When the (116) surface of KCuSn3 (I4mm) is calculated with r2SCAN, the specific surface energy is 0.50 J m-2. When the (102) Al4IrSrSi2 surface (P4/mmm, tetragonal) is calculated with r2SCAN, the specific surface energy is 1.04 J m-2.